Calculated properties

Within DFT-LDA, Ni₆Zr₂HfSc₃ (C2/m) (remark: doubtful: it includes the strain energy of another functional's geometry) is found to have a formation energy of -0.4 eV atom⁻¹.
Within r2SCAN meta-GGA, PbB₂HfS₆ (R3̄) is found to have a formation energy of -0.9 eV atom⁻¹.